Relaxed structures from a DFT study of SiH3SiH2 adsorbed on Si-terminated TaSi2(10-12) precovered with 7.9 CH3O per nm²

They can include metastable forms and reference structures, such as a clean host or a free molecule. Learned potentials proposed many of the starting structures, and made any amorphous part.

A slab (C12H41O12Si62Ta27), relaxed in rev-vdW-DF2 with the first 45 atoms held:
154
Lattice="14.3049 0 0 -4.6427 10.6756 0 0 0 27.5" pbc="T T F"
Si 10.787 1.638 6
Si 6.519 2.264 6.038
Si -0.298 5.197 6
Si 9.74 5.822 6.038
Si 2.923 8.755 6
Si -1.344 9.381 6.038
Si 13.721 0.529 6.488
Si 2.636 4.087 6.488
Si 5.857 7.646 6.488
Ta 8.317 0.564 6.88
Si 4.068 1.101 6.86
Ta 11.538 4.123 6.88
Si 7.289 4.66 6.86
Ta 0.454 7.681 6.88
Si 10.509 8.218 6.86
Ta 0.257 3.004 7.31
Ta 3.478 6.563 7.31
Ta 6.698 10.121 7.31
Ta 1.67 0.107 7.74
Ta 4.891 3.665 7.74
Ta 8.112 7.224 7.74
Si 9.069 3.049 7.759
Si -2.015 6.607 7.759
Si 1.205 10.166 7.759
Si 12.182 1.921 8.132
Si 1.098 5.48 8.132
Si 4.319 9.038 8.132
Si 6.761 2.045 8.581
Si 2.493 2.671 8.62
Si 9.981 5.604 8.581
Si 5.714 6.229 8.62
Si -1.103 9.162 8.581
Si 8.935 9.788 8.62
Si 9.695 0.936 9.069
Si -1.389 4.494 9.069
Si 1.831 8.053 9.069
Si 0.042 1.508 9.442
Si 3.263 5.067 9.442
Si 6.483 8.625 9.442
Ta 4.291 0.971 9.461
Ta 7.512 4.53 9.461
Ta 10.733 8.088 9.461
Ta 10.536 3.411 9.891
Ta -0.548 6.97 9.891
Ta 2.672 10.528 9.891
Ta 11.962 0.52 10.307
Si 5.063 3.474 10.326
Ta 0.85 4.087 10.324
Si 8.285 7.014 10.3
Ta 4.086 7.616 10.307
Si -2.833 10.583 10.285
Si 8.207 2.309 10.682
Si 11.391 5.845 10.706
Si 0.32 9.425 10.686
Si 6.008 6.041 11.14
Si 12.753 3.065 11.151
Si 4.907 10.171 11.22
Si 2.635 2.509 11.327
Si 1.682 6.62 11.285
Si 9.115 9.565 11.295
Si 5.704 1.332 11.709
Si 8.907 4.916 11.722
Si -2.179 8.476 11.654
Ta 0.266 1.4 11.974
Ta 6.72 8.522 11.964
Si 10.413 1.902 12.139
Ta 3.608 5.024 12.129
Si -0.807 5.552 12.112
Si 2.445 9.009 12.137
Ta 3.323 0.218 12.259
Ta 6.528 3.784 12.445
Ta 9.781 7.326 12.388
Ta 7.949 0.834 12.775
Si 12.183 0.324 12.932
Ta 11.183 4.396 12.912
Si 4.228 7.563 12.925
Ta 0.03 8.023 12.861
Si 0.711 3.846 12.962
Si 4.203 2.645 13.187
Si -3.668 9.891 13.241
Si 7.365 6.427 13.291
Si 8.787 3.126 13.446
Si 12.866 2.537 13.75
Si -2.368 6.926 13.674
Si 0.941 10.413 13.651
H 3.661 4.727 13.93
Si 1.938 5.448 14.111
Si 5.541 9.179 14.125
Si 5.381 5.469 14.159
H 6.053 3.854 14.285
O 8.765 6.585 14.366
O 4.468 10.541 14.414
O 1.238 6.994 14.527
O -1.331 7.917 14.625
O 9.773 3.674 14.729
O 3.946 2.527 14.839
O 11.717 5.62 14.804
O -3.785 9.536 14.892
H 1.884 2.245 15.055
H 2.887 0.774 15.21
H 2.914 8.001 15.294
O 0.741 10.653 15.324
C 2.847 1.857 15.426
O 13.274 2.333 15.405
H 8.327 8.361 15.357
H -0.668 5.616 15.618
C 8.686 7.345 15.573
C 1.885 7.743 15.598
C 8.941 0.404 15.737
H 0.363 0.739 15.674
H 8.309 1.297 15.653
O 2.377 4.959 15.666
O 5.702 8.618 15.684
H 1.312 8.658 15.762
H 6.266 1.807 15.856
C -1.691 5.323 15.887
H 12.029 0.776 15.985
C 9.323 4.162 16
H 8.256 4.426 15.961
H 9.697 7.409 16.002
C -1.386 8.39 15.975
H -1.177 9.467 15.976
C -4.079 10.383 15.989
H -1.711 4.25 16.085
H 9.911 0.697 16.157
C 5.798 0.915 16.304
C 12.368 1.769 16.331
H 9.909 5.047 16.268
H 8.002 6.843 16.273
H 0.774 3.829 16.392
H -2.384 8.196 16.388
H 3.807 10.339 16.383
H 2.896 2.007 16.517
H 11.476 2.406 16.473
Si 5.066 5.312 16.495
H 1.923 7.136 16.51
H 9.335 9.993 16.513
H -0.625 7.871 16.576
C 1.519 4.57 16.727
H -3.239 10.372 16.706
H 9.474 3.373 16.756
H -2.013 5.883 16.779
H 4.921 1.25 16.875
C 6.247 8.944 16.945
H 7.161 9.553 16.86
H 6.499 0.433 17.006
H 4.549 4.025 17.047
H 6.462 5.437 17.056
H 4.308 6.453 17.092
H 0.988 5.436 17.165
H 12.879 1.651 17.302
H 2.144 4.121 17.515
H 6.498 8.009 17.469
H 5.516 9.492 17.562

A slab (C12H41O12Si62Ta27), relaxed in rev-vdW-DF2 with the first 45 atoms held:
154
Lattice="14.3049 0 0 -4.6427 10.6756 0 0 0 27.5" pbc="T T F"
Si 10.787 1.638 6
Si 6.519 2.264 6.038
Si -0.298 5.197 6
Si 9.74 5.822 6.038
Si 2.923 8.755 6
Si -1.344 9.381 6.038
Si 13.721 0.529 6.488
Si 2.636 4.087 6.488
Si 5.857 7.646 6.488
Ta 8.317 0.564 6.88
Si 4.068 1.101 6.86
Ta 11.538 4.123 6.88
Si 7.289 4.66 6.86
Ta 0.454 7.681 6.88
Si 10.509 8.218 6.86
Ta 0.257 3.004 7.31
Ta 3.478 6.563 7.31
Ta 6.698 10.121 7.31
Ta 1.67 0.107 7.74
Ta 4.891 3.665 7.74
Ta 8.112 7.224 7.74
Si 9.069 3.049 7.759
Si -2.015 6.607 7.759
Si 1.205 10.166 7.759
Si 12.182 1.921 8.132
Si 1.098 5.48 8.132
Si 4.319 9.038 8.132
Si 6.761 2.045 8.581
Si 2.493 2.671 8.62
Si 9.981 5.604 8.581
Si 5.714 6.229 8.62
Si -1.103 9.162 8.581
Si 8.935 9.788 8.62
Si 9.695 0.936 9.069
Si -1.389 4.494 9.069
Si 1.831 8.053 9.069
Si 0.042 1.508 9.442
Si 3.263 5.067 9.442
Si 6.483 8.625 9.442
Ta 4.291 0.971 9.461
Ta 7.512 4.53 9.461
Ta 10.733 8.088 9.461
Ta 10.536 3.411 9.891
Ta -0.548 6.97 9.891
Ta 2.672 10.528 9.891
Si 5.044 3.458 10.298
Ta 0.861 4.068 10.327
Ta 4.074 7.617 10.277
Si -2.835 10.552 10.329
Ta 11.959 0.546 10.365
Si 8.291 7.034 10.4
Si 8.136 2.323 10.649
Si 11.37 5.875 10.728
Si 0.311 9.444 10.676
Si 1.696 6.65 11.149
Si 4.967 10.158 11.133
Si 2.699 2.454 11.197
Si 12.795 3.102 11.161
Si 9.196 9.559 11.155
Si 5.954 6.049 11.27
Si 5.661 1.382 11.709
Si 8.927 4.946 11.696
Si -2.192 8.492 11.688
Ta 0.294 1.34 12.034
Si 10.248 1.842 12.002
Ta 3.525 5.008 11.961
Si -0.832 5.481 12.096
Ta 6.701 8.463 12.117
Si 2.531 8.985 12.121
Ta 3.324 0.258 12.377
Ta 6.528 3.807 12.363
Ta 9.803 7.433 12.586
Ta 7.915 0.798 12.744
Ta 0.067 7.936 12.797
Si 1.207 4.335 12.883
Ta 11.123 4.341 12.907
Si 4.284 7.426 12.897
Si 4.193 2.812 13.098
Si 12.29 1.868 13.159
Si 8.754 3.088 13.377
Si 0.974 10.247 13.426
Si -3.579 9.83 13.494
Si 8.225 10.046 13.579
O 0.81 2.856 13.695
Si 2.106 6.469 13.838
Si -2.292 6.886 13.754
Si 5.154 9.984 13.751
Si 7.078 6.867 14.132
O 6.646 5.124 14.193
O 3.502 1.716 14.254
O 8.755 6.798 14.536
O 6.584 0.409 14.619
O 9.691 3.815 14.637
O 11.891 5.397 14.72
O -0.988 7.62 14.68
C 0.998 2.679 15.108
O -3.139 10.054 15.15
H -0.433 5.024 15.235
H 1.376 1.668 15.282
O 8.066 10.089 15.27
H 6.948 3.474 15.424
H 5.302 4.162 15.447
C 6.374 4.415 15.418
O 5.142 10.28 15.396
H 1.72 3.426 15.471
C 3.889 1.611 15.631
H 0.042 2.816 15.623
C -1.445 4.901 15.644
H 4.98 1.547 15.72
H 10.445 2.15 15.657
H 4.735 6.202 15.713
O 6.537 7.261 15.677
H 4.578 7.965 15.723
H -1.65 3.836 15.815
H 2.725 9.562 15.828
H 12.459 1.384 15.894
C 9.935 3.103 15.863
H 10.244 6.301 15.878
C 9.16 6.438 15.874
C -0.67 8.284 15.909
H -1.033 9.319 15.86
C 2.265 10.556 15.915
H 3.409 0.715 16.048
H 0.421 8.276 16.008
H -0.215 0.699 16.15
C 5.196 7.131 16.088
H -3.138 8.192 16.095
C 13.019 0.467 16.159
H 3.533 2.494 16.179
H 8.686 5.495 16.165
C -3.511 9.216 16.235
H 6.636 5.027 16.291
Si 2.184 6.165 16.256
H 9.704 9.155 16.339
H 7.622 0.567 16.389
H 8.973 2.896 16.36
H 10.547 3.739 16.515
H 1.349 10.487 16.521
H -1.524 5.456 16.594
H 8.852 7.227 16.571
H 0.766 6.021 16.729
C 5.536 10.027 16.727
H 2.556 7.506 16.84
H -1.118 7.753 16.761
H 6.39 9.338 16.777
H 12.736 0.161 17.179
H 10.451 0.311 17.199
H 5.161 7.121 17.191
H -3.072 9.627 17.16
H 4.686 9.606 17.29
H 4.521 4.275 17.727
Si 3.096 4.705 17.886
H 2.278 3.452 18.003
H 3.003 5.403 19.21

A slab (C12H41O12Si62Ta27), relaxed in rev-vdW-DF2 with the first 45 atoms held:
154
Lattice="14.3049 0 0 -4.6427 10.6756 0 0 0 27.5" pbc="T T F"
Si 10.787 1.638 6
Si 6.519 2.264 6.038
Si -0.298 5.197 6
Si 9.74 5.822 6.038
Si 2.923 8.755 6
Si -1.344 9.381 6.038
Si 13.721 0.529 6.488
Si 2.636 4.087 6.488
Si 5.857 7.646 6.488
Ta 8.317 0.564 6.88
Si 4.068 1.101 6.86
Ta 11.538 4.123 6.88
Si 7.289 4.66 6.86
Ta 0.454 7.681 6.88
Si 10.509 8.218 6.86
Ta 0.257 3.004 7.31
Ta 3.478 6.563 7.31
Ta 6.698 10.121 7.31
Ta 1.67 0.107 7.74
Ta 4.891 3.665 7.74
Ta 8.112 7.224 7.74
Si 9.069 3.049 7.759
Si -2.015 6.607 7.759
Si 1.205 10.166 7.759
Si 12.182 1.921 8.132
Si 1.098 5.48 8.132
Si 4.319 9.038 8.132
Si 6.761 2.045 8.581
Si 2.493 2.671 8.62
Si 9.981 5.604 8.581
Si 5.714 6.229 8.62
Si -1.103 9.162 8.581
Si 8.935 9.788 8.62
Si 9.695 0.936 9.069
Si -1.389 4.494 9.069
Si 1.831 8.053 9.069
Si 0.042 1.508 9.442
Si 3.263 5.067 9.442
Si 6.483 8.625 9.442
Ta 4.291 0.971 9.461
Ta 7.512 4.53 9.461
Ta 10.733 8.088 9.461
Ta 10.536 3.411 9.891
Ta -0.548 6.97 9.891
Ta 2.672 10.528 9.891
Ta 11.945 0.497 10.265
Si 5.046 3.463 10.296
Ta 0.862 4.074 10.308
Ta 4.072 7.637 10.288
Si 8.28 7.029 10.4
Si -2.841 10.572 10.352
Si 8.18 2.337 10.664
Si 11.377 5.891 10.696
Si 0.314 9.418 10.707
Si 1.701 6.654 11.141
Si 9.224 9.575 11.138
Si 2.677 2.429 11.192
Si 12.77 3.042 11.249
Si 4.931 10.174 11.171
Si 5.95 6.07 11.271
Si -2.179 8.493 11.639
Si 5.671 1.401 11.68
Si 8.95 4.936 11.731
Ta 0.249 1.311 12.043
Ta 3.519 5.007 11.952
Si 10.297 2.001 12.148
Si -0.773 5.503 12.094
Ta 6.746 8.534 12.133
Si 2.498 9.057 12.16
Ta 6.547 3.819 12.347
Ta 3.359 0.248 12.415
Ta 9.785 7.397 12.552
Si 12.043 0.554 12.837
Ta 7.905 0.907 12.767
Ta 0.08 7.95 12.846
Si 1.185 4.279 12.875
Ta 11.254 4.469 12.93
Si 4.3 7.47 12.89
Si 4.185 2.82 13.072
O 0.711 2.789 13.636
Si 8.78 3.187 13.605
Si -2.219 7.107 13.61
Si 0.979 10.31 13.611
Si -3.221 9.756 13.719
Si 2.061 6.376 13.787
Si 8.699 9.53 13.794
Si 5.262 10.344 13.858
Si 7.02 6.816 14.128
O 3.442 1.794 14.247
O 6.542 5.095 14.17
O 8.711 6.638 14.46
O 6.545 0.757 14.603
O 11.865 4.24 14.734
O 0.878 8.994 14.795
C 0.556 2.576 15.048
O 8.946 3.671 15.203
H 1.063 1.641 15.309
H -0.516 2.5 15.265
H 6.518 3.385 15.344
H 5.026 4.379 15.39
C 6.128 4.41 15.372
O -2.979 10.024 15.401
H -0.722 5.091 15.496
O 8.472 9.553 15.456
O 5.702 10.237 15.46
H 0.999 3.419 15.6
H 4.629 8.086 15.641
C 3.66 1.854 15.661
H 10.264 6.207 15.73
O 6.518 7.21 15.678
H 10.397 2.291 15.835
C -1.706 4.724 15.826
H 4.627 6.32 15.765
C 9.208 6.489 15.807
H -0.757 9.867 15.752
C 7.089 0.468 15.897
H 12.442 0.801 15.907
H 4.715 1.663 15.902
C 0.024 9.122 15.943
H 7.996 1.067 16.014
H 3.385 2.856 16.017
H 2.695 10.076 15.976
H 3.016 1.106 16.14
C 5.167 7.23 16.077
H -0.449 8.151 16.129
C 9.704 3.053 16.228
Si 2.025 6.311 16.196
H -2.681 8.124 16.215
C 13.093 0.007 16.31
H 6.511 4.927 16.262
H -2.232 5.565 16.314
H 8.653 5.697 16.318
H 9.09 7.442 16.336
H 14.107 0.408 16.455
C -3.023 9.135 16.502
H -1.563 3.928 16.578
H 0.576 6.316 16.599
H 6.361 0.738 16.681
H 2.532 7.628 16.719
H 10.285 3.82 16.761
H 0.628 9.402 16.821
C 5.415 10.157 16.829
H 10.264 9.053 16.907
H 9.019 2.582 16.955
H 4.384 9.827 17.034
H 5.123 7.298 17.176
H 10.211 0.465 17.307
H 6.101 9.433 17.297
H -2.357 9.52 17.293
H 8.057 10.367 17.288
H 4.249 4.423 17.778
H 2.003 3.564 17.917
Si 2.81 4.826 17.864
H 2.626 5.511 19.185

A slab (C12H41O12Si62Ta27), relaxed in rev-vdW-DF2 with the first 45 atoms held:
154
Lattice="14.3049 0 0 -4.6427 10.6756 0 0 0 27.5" pbc="T T F"
Si 10.787 1.638 6
Si 6.519 2.264 6.038
Si -0.298 5.197 6
Si 9.74 5.822 6.038
Si 2.923 8.755 6
Si -1.344 9.381 6.038
Si 13.721 0.529 6.488
Si 2.636 4.087 6.488
Si 5.857 7.646 6.488
Ta 8.317 0.564 6.88
Si 4.068 1.101 6.86
Ta 11.538 4.123 6.88
Si 7.289 4.66 6.86
Ta 0.454 7.681 6.88
Si 10.509 8.218 6.86
Ta 0.257 3.004 7.31
Ta 3.478 6.563 7.31
Ta 6.698 10.121 7.31
Ta 1.67 0.107 7.74
Ta 4.891 3.665 7.74
Ta 8.112 7.224 7.74
Si 9.069 3.049 7.759
Si -2.015 6.607 7.759
Si 1.205 10.166 7.759
Si 12.182 1.921 8.132
Si 1.098 5.48 8.132
Si 4.319 9.038 8.132
Si 6.761 2.045 8.581
Si 2.493 2.671 8.62
Si 9.981 5.604 8.581
Si 5.714 6.229 8.62
Si -1.103 9.162 8.581
Si 8.935 9.788 8.62
Si 9.695 0.936 9.069
Si -1.389 4.494 9.069
Si 1.831 8.053 9.069
Si 0.042 1.508 9.442
Si 3.263 5.067 9.442
Si 6.483 8.625 9.442
Ta 4.291 0.971 9.461
Ta 7.512 4.53 9.461
Ta 10.733 8.088 9.461
Ta 10.536 3.411 9.891
Ta -0.548 6.97 9.891
Ta 2.672 10.528 9.891
Ta 11.957 0.514 10.306
Si 5.043 3.482 10.333
Ta 0.868 4.082 10.267
Si 8.279 7.004 10.3
Ta 4.088 7.631 10.316
Si -2.857 10.594 10.297
Si 8.168 2.299 10.714
Si 11.403 5.851 10.691
Si 0.317 9.424 10.667
Si 5.991 6.039 11.136
Si 1.71 6.623 11.133
Si 4.867 10.168 11.243
Si 2.658 2.498 11.303
Si 12.763 3.033 11.269
Si 9.127 9.581 11.324
Si 5.707 1.336 11.706
Si 8.871 4.893 11.731
Si -2.207 8.434 11.704
Ta 6.71 8.527 11.932
Ta 0.307 1.409 12.055
Si 10.331 1.905 12.143
Si -0.72 5.428 12.093
Si 2.46 9.014 12.125
Ta 3.557 4.994 12.171
Ta 3.3 0.219 12.292
Ta 6.496 3.805 12.44
Ta 9.741 7.31 12.39
Ta 0.045 7.935 12.774
Si 12.02 0.312 12.906
Ta 7.918 0.792 12.878
Si 1.115 3.961 12.857
Ta 11.13 4.378 12.853
Si 4.171 7.503 12.975
Si -3.601 9.825 13.244
Si 4.141 2.584 13.305
Si 7.346 6.451 13.297
Si 8.734 3.15 13.526
Si -2.284 6.707 13.488
Si 0.838 10.278 13.458
Si 1.817 6.324 13.762
H 3.674 4.809 14.017
Si 5.326 5.438 14.143
Si 5.515 9.1 14.085
H 6.104 3.876 14.3
O 8.746 6.956 14.321
O 0.084 1.606 14.504
O 12.276 3.327 14.534
O 4.482 10.459 14.472
Si 12.736 1.672 14.595
O -1.26 7.576 14.616
O 6.408 0.308 14.741
O 9.62 4.069 14.709
O -4.021 9.558 14.873
O 3.947 2.752 14.985
H -0.547 4.664 15.102
H 1.984 1.374 15.183
H 1.401 3.046 15.185
C 1.119 2.008 15.397
C -1.423 4.164 15.544
O 1.964 6.275 15.451
H 10.26 6.329 15.57
C 9.257 6.781 15.638
O 5.845 8.565 15.628
H -2.093 9.867 15.629
H 2.53 9.294 15.748
C 9.267 0.403 15.77
H 4.057 0.818 15.762
H 8.515 1.195 15.838
H 10.271 0.828 15.866
H 12.143 4.904 15.866
H 7.798 9.259 15.907
C 1.847 10.142 15.913
C 4.258 1.869 16.037
H 2.754 4.413 16.001
C -0.93 7.347 15.989
C -3.117 9.625 15.961
C 9.713 3.693 16.091
H -0.063 6.682 16.066
H 9.337 7.765 16.111
H 0.847 9.742 16.138
O 12.293 1.341 16.162
H 10.392 2.843 16.23
H 8.586 6.137 16.217
H 5.319 1.961 16.322
H 0.799 1.898 16.442
H -1.118 3.563 16.413
C 2.107 5.219 16.385
H -0.667 8.314 16.444
H 8.708 3.441 16.467
Si 5.364 5.527 16.501
H -1.799 6.931 16.523
H -3.095 8.657 16.485
C 6.925 8.905 16.479
H 1.121 4.786 16.64
H 4.463 10.332 16.559
H 10.093 4.547 16.668
H -3.441 10.39 16.685
H 6.825 0.077 16.762
H 3.634 2.138 16.909
H 6.808 5.677 16.869
H 4.632 6.682 17.098
H 7.205 8.014 17.06
H 4.918 4.293 17.218
H 6.61 9.69 17.184
H 13.578 0.181 17.332
H 2.544 5.627 17.308
C 12.899 1.045 17.403
H 13.461 1.911 17.796
H 12.105 0.806 18.127

A slab (C12H41O12Si62Ta27), relaxed in rev-vdW-DF2 with the first 45 atoms held:
154
Lattice="14.3049 0 0 -4.6427 10.6756 0 0 0 27.5" pbc="T T F"
Si 10.787 1.638 6
Si 6.519 2.264 6.038
Si -0.298 5.197 6
Si 9.74 5.822 6.038
Si 2.923 8.755 6
Si -1.344 9.381 6.038
Si 13.721 0.529 6.488
Si 2.636 4.087 6.488
Si 5.857 7.646 6.488
Ta 8.317 0.564 6.88
Si 4.068 1.101 6.86
Ta 11.538 4.123 6.88
Si 7.289 4.66 6.86
Ta 0.454 7.681 6.88
Si 10.509 8.218 6.86
Ta 0.257 3.004 7.31
Ta 3.478 6.563 7.31
Ta 6.698 10.121 7.31
Ta 1.67 0.107 7.74
Ta 4.891 3.665 7.74
Ta 8.112 7.224 7.74
Si 9.069 3.049 7.759
Si -2.015 6.607 7.759
Si 1.205 10.166 7.759
Si 12.182 1.921 8.132
Si 1.098 5.48 8.132
Si 4.319 9.038 8.132
Si 6.761 2.045 8.581
Si 2.493 2.671 8.62
Si 9.981 5.604 8.581
Si 5.714 6.229 8.62
Si -1.103 9.162 8.581
Si 8.935 9.788 8.62
Si 9.695 0.936 9.069
Si -1.389 4.494 9.069
Si 1.831 8.053 9.069
Si 0.042 1.508 9.442
Si 3.263 5.067 9.442
Si 6.483 8.625 9.442
Ta 4.291 0.971 9.461
Ta 7.512 4.53 9.461
Ta 10.733 8.088 9.461
Ta 10.536 3.411 9.891
Ta -0.548 6.97 9.891
Ta 2.672 10.528 9.891
Ta 11.959 0.51 10.338
Si 5.037 3.485 10.329
Ta 0.862 4.089 10.265
Si 8.273 6.992 10.305
Ta 4.089 7.635 10.328
Si -2.854 10.584 10.277
Si 0.316 9.432 10.649
Si 8.167 2.308 10.715
Si 11.409 5.869 10.682
Si 5.983 6.045 11.145
Si 1.724 6.635 11.12
Si 2.665 2.503 11.262
Si 12.768 3.024 11.253
Si 9.148 9.558 11.289
Si 4.886 10.175 11.255
Si 5.705 1.34 11.691
Si 8.875 4.888 11.727
Si -2.244 8.462 11.709
Ta 0.319 1.392 11.982
Ta 6.742 8.54 11.979
Si -0.67 5.437 12.115
Si 2.461 8.999 12.128
Si 10.321 1.901 12.184
Ta 3.531 4.992 12.188
Ta 3.29 0.232 12.267
Ta 6.496 3.786 12.411
Ta 9.737 7.287 12.389
Ta 0.029 7.954 12.741
Ta 11.173 4.383 12.791
Ta 7.914 0.804 12.861
Si 1.083 3.824 12.874
Si 12.153 0.443 13.004
Si 4.199 7.52 13.01
Si -3.62 9.894 13.23
Si 4.105 2.603 13.281
Si 7.349 6.39 13.28
Si -2.278 6.718 13.445
Si 0.834 10.287 13.418
Si 8.737 3.22 13.658
Si 1.67 6.195 13.698
H 3.671 4.814 14.039
Si 5.531 9.171 14.14
H 6.049 3.789 14.249
Si 5.339 5.391 14.158
O 8.784 6.483 14.334
O 4.467 10.529 14.46
O 12.131 3.511 14.612
O -1.21 7.504 14.559
O 6.371 0.298 14.726
Si 12.659 1.854 14.795
O -3.828 9.26 14.779
O 3.778 2.696 14.944
O -0.04 1.82 15.149
O 8.597 3.498 15.318
H -0.647 4.777 15.303
O 1.488 6.143 15.377
H 1.441 3.208 15.454
H 8.49 8.146 15.538
C -1.641 4.422 15.613
C 8.81 7.102 15.618
H 3.908 0.749 15.684
H 11.972 5.265 15.697
O 5.791 8.632 15.696
H 2.485 9.278 15.724
C 9.11 0.474 15.776
H 8.334 1.245 15.787
C 1.773 10.104 15.88
H 10.084 0.932 15.957
C 4.148 1.792 15.964
C 0.813 2.521 16.038
H 10.028 4.837 16.017
H 9.847 7.078 15.986
C -1.171 7.74 15.961
H 0.775 9.673 16.046
H 2.809 4.679 16.078
H -1.171 8.826 16.138
C -3.697 9.856 16.054
H -2.819 10.52 16.097
H 5.225 1.864 16.18
O 11.937 1.491 16.263
C 9.504 3.917 16.317
H 8.157 6.544 16.303
H 9.711 10.435 16.31
C 2.236 5.553 16.424
H -2.062 7.305 16.442
H -0.254 7.288 16.367
H 1.468 1.796 16.54
H 10.248 3.135 16.538
Si 5.494 5.271 16.518
H 7.417 9.68 16.489
H 4.259 10.387 16.533
H -1.593 3.917 16.587
H 6.698 0.024 16.758
H 0.268 3.086 16.808
H 6.931 4.992 16.805
H -3.57 9.055 16.802
C 6.559 9.067 16.8
H 3.589 2.058 16.876
H 2.924 6.297 16.856
H 8.925 4.133 17.23
H 4.723 4.194 17.211
H 1.544 5.224 17.22
H 5.15 6.549 17.21
H 6.92 8.184 17.349
H 5.94 9.664 17.491
H 13.469 1.09 17.639
C 12.433 1.46 17.589
H 12.396 2.462 18.053
H 11.794 0.791 18.186

A slab (C12H41O12Si62Ta27), relaxed in rev-vdW-DF2 with the first 45 atoms held:
154
Lattice="14.3049 0 0 -4.6427 10.6756 0 0 0 27.5" pbc="T T F"
Si 10.787 1.638 6
Si 6.519 2.264 6.038
Si -0.298 5.197 6
Si 9.74 5.822 6.038
Si 2.923 8.755 6
Si -1.344 9.381 6.038
Si 13.721 0.529 6.488
Si 2.636 4.087 6.488
Si 5.857 7.646 6.488
Ta 8.317 0.564 6.88
Si 4.068 1.101 6.86
Ta 11.538 4.123 6.88
Si 7.289 4.66 6.86
Ta 0.454 7.681 6.88
Si 10.509 8.218 6.86
Ta 0.257 3.004 7.31
Ta 3.478 6.563 7.31
Ta 6.698 10.121 7.31
Ta 1.67 0.107 7.74
Ta 4.891 3.665 7.74
Ta 8.112 7.224 7.74
Si 9.069 3.049 7.759
Si -2.015 6.607 7.759
Si 1.205 10.166 7.759
Si 12.182 1.921 8.132
Si 1.098 5.48 8.132
Si 4.319 9.038 8.132
Si 6.761 2.045 8.581
Si 2.493 2.671 8.62
Si 9.981 5.604 8.581
Si 5.714 6.229 8.62
Si -1.103 9.162 8.581
Si 8.935 9.788 8.62
Si 9.695 0.936 9.069
Si -1.389 4.494 9.069
Si 1.831 8.053 9.069
Si 0.042 1.508 9.442
Si 3.263 5.067 9.442
Si 6.483 8.625 9.442
Ta 4.291 0.971 9.461
Ta 7.512 4.53 9.461
Ta 10.733 8.088 9.461
Ta 10.536 3.411 9.891
Ta -0.548 6.97 9.891
Ta 2.672 10.528 9.891
Si 5.038 3.437 10.325
Ta 0.869 4.09 10.288
Si 8.26 7.015 10.303
Ta 4.073 7.649 10.312
Si -2.839 10.561 10.286
Ta 11.953 0.524 10.369
Si 8.158 2.307 10.707
Si 11.408 5.86 10.677
Si 0.252 9.444 10.719
Si 5.897 6.034 11.198
Si 4.905 10.199 11.21
Si 2.721 2.522 11.273
Si 12.809 3.083 11.282
Si 1.718 6.667 11.293
Si 9.149 9.548 11.259
Si 8.848 4.854 11.649
Si 5.672 1.312 11.686
Si -2.21 8.484 11.75
Ta 0.377 1.374 11.932
Ta 3.543 5 12.006
Ta 6.73 8.526 11.995
Si 10.323 1.885 12.08
Si -0.656 5.481 12.126
Si 2.334 9.054 12.06
Ta 3.294 0.253 12.327
Ta 6.514 3.778 12.437
Ta 9.742 7.257 12.42
Ta 11.07 4.444 12.831
Ta 7.908 0.849 12.868
Si 0.875 3.788 12.921
Ta 0.062 8.015 12.904
Si 12.434 0.82 13.072
Si 7.299 6.345 13.18
Si 4.365 8.931 13.237
Si 4.169 2.789 13.332
Si -3.694 9.914 13.283
Si -2.225 6.697 13.433
Si 8.838 3.164 13.631
O 7.28 9.903 13.643
Si 4.686 6.691 13.713
H 5.802 3.027 13.954
Si 2.145 5.434 14.127
Si 0.359 10.356 14.204
H 9.654 7.367 14.314
O 1.361 6.97 14.443
O 4.424 10.283 14.38
O 6.472 0.573 14.609
Si 11.966 2.487 14.637
H 11.702 4.13 14.556
Si 9.519 5.644 14.562
O -1.384 7.416 14.716
Si 7.333 4.642 14.765
O -3.891 9.587 14.929
O 3.796 2.689 14.98
C 7.333 9.485 15.012
H 2.579 1.008 15.063
H 6.458 8.858 15.197
H 8.246 8.895 15.177
H 1.727 2.56 15.276
O 4.784 6.302 15.363
C 2.658 2.015 15.495
H -0.56 4.757 15.58
H 0.234 0.813 15.682
O 10.703 2.031 15.661
H 7.381 2.075 15.694
O -1.037 2.721 15.667
O 2.153 4.9 15.689
O -0.329 10.15 15.738
H 7.306 10.369 15.668
C 6.516 1.408 15.796
C 1.603 7.519 15.758
H 1.199 8.533 15.767
C 4.231 10.224 15.797
H 5.595 1.999 15.878
H 9.91 5.877 16.001
H 2.686 7.541 15.952
H 3.271 9.749 16.045
C -4.081 10.492 16.013
H 6.769 4.484 16.139
C -1.779 7.529 16.094
H 8.909 0.571 16.18
H 6.521 7.062 16.239
H -2.486 8.359 16.203
C -0.742 3.954 16.316
H 5.048 9.66 16.259
H -2.256 6.588 16.405
C 5.466 6.84 16.475
H 1.107 6.906 16.523
H 2.779 1.931 16.587
H 3.922 4.37 16.633
H -3.146 10.582 16.59
H 6.655 0.783 16.687
H -0.885 7.702 16.701
H 9.453 10.073 16.682
H 10.386 3.736 16.845
H 4.975 7.756 16.845
C 10.504 2.641 16.93
H 0.175 3.815 16.904
C 2.931 4.788 16.855
H -1.557 4.266 16.993
C -0.18 10.303 17.128
H 5.454 6.094 17.285
H 4.479 0.688 17.427
H 9.579 2.234 17.373
H 3.046 5.766 17.352
H 2.4 4.113 17.548
H 0.745 9.824 17.505
H 11.344 2.422 17.611
H -1.035 9.82 17.628
